First-principles data

Within rev-vdW-DF2, F loss from NbF5* to give NbF4* and F* on the Si-terminated (10-12) facet of NbSi2 already carrying 9.8 H adatoms per nm² (cell cross-section 1.53 nm^2) (remark: the layer rearranges into a higher form than its reference, and a lower one may exist) is found to have a transition-state Nb–F bond length for the bond being broken of 2.96 Å, an abs(ν_imag) at the TS, rigid slab of 51 cm^-1, a q_Bader(ads) at the TS of -1.61 e and a ZPE difference between transition state and initial state of -0.01 eV.